DFT results

K4Ce3ThSe8 (R-3m) by r²SCAN+rVV10 => states at Fermi level with spin-orbit coupling 0.59 per eV per atom
SnMg3N (Pm-3m) by r²SCAN => states at Fermi level with spin-orbit coupling 0.58 per eV per atom